DFT results

PBE+SOC predicts that CsTlSnF6 (space group P3m1) (remark: doubtful: it includes the strain energy of another functional's geometry) has a mixing energy relative to Tl2SnF6 and Cs2SnF6 in the P-3m1 structure of 7.872 meV atom⁻¹.